Computed values

formula  space group  functional  net magnetization [Bohr magnetons per atom]
Nb2CoB2  No. 71  r2SCAN  0.00
RhCuAl2  No. 225  r2SCAN  0.00
Tl2CaSiO4  C2221  r2SCAN+rVV10  0.00
YSc2Al9  No. 194  r2SCAN  0.00
Na6LiSc14As7S14  No. 148  r2SCAN+rVV10  0.00
W2Si3O12  No. 60  r2SCAN  0.00
LaAlF6  R-3m  r2SCAN  0.00
Zr3W4N12  No. 125  r2SCAN  0.00